First-principles data

## Bi₂AgNi (P-3m1)
r²SCAN+rVV10 results
G: 28 GPa
Young's modulus of elasticity: 77 GPa

## Pd₅LaSb (R-3)
r²SCAN+rVV10 results
K0: 140 GPa

## half-Heusler SnPtTi (F-43m)
r²SCAN+rVV10 results
density: 10.23 g/cm3
atomization energy per atom: 5.77 eV per atom

## GaNi₂Gd (Pmma)
r2SCAN results
K0: 104 GPa

## Pr2Sm3Sn4 (P21/c), (30-2) surface
r2SCAN results
electron work function: 3.26 eV

## (331) Heusler ZnCo₂Ge surface
r2SCAN results
specific surface energy: 1.63 J/m2

## BaMg2Cu2 (C2/m)
r2SCAN results
calculated electronic band gap: 0.00 eV

## Sr₃SiO₅ (I4/mcm)
r2SCAN results
density: 4.83 g/cm3
energy relative to competing phases: 11 meV/atom
atomization energy per atom: 5.91 eV per atom

## V₄SrO₁₀ (P-1)
HSE06 results
remark: the magnetic order is undecided
largest atomic magnetic moment: 0.69 Bohr magnetons
volume magnetization μ0M: 0.12 T
energy by which FM order is favored over the best competing order: 0.0 meV per magnetic atom

## C14 MgCo2 (P63/mmc)
r2SCAN results
cell volume per atom: 13.2 Å³/atom

## (0001) ZnSr₃Sb₂O₉ surface (P-3m1)
r2SCAN results
remark: perhaps lowered by a distortion
specific surface energy: 1.18 J/m2

## CuSr₂F₆ (Cmce), start: HSE06
spin-polarised G0W0 from HSE06 results
energy of the lowest unoccupied d state relative to the CBM (G0W0 on HSE06): 0.00 eV